α-cristobalite SiO2(101) with 4.9 single silanols per nm², band of the rock of CH3 bonded to C (mixed with the wag of CH2 bonded to C and Zn; C-C stretch of CH3 bonded to C; the lower in wavenumber of 2 such; one mode per cell) at the reacting site after the step O-SiMe3* + ZnEt2 → O-ZnEt* + SiMe3Et (earlier: SiMe3(NMe2) binds at O-H and loses NMe2 as HNMe2), 1.6 nm² cell by GGA-PBEsol (remark: not checked against measurements; the product may have lower forms) -> infrared intensity (per cell, field normal to the surface) 4.9 km/mol